First-principles data

Formula & Space group & System & Method & E_vac − E_VBM [eV] \\
\hline
SnPbSeTe (11-20) surface & R3m, no. 160 & film thickness 6.6 Å & PBE & 4.37 \\
ZrHfSe4 & C2/m, no. 12 & sheet, 1-layer & rev-vdW-DF2 & 5.72 \\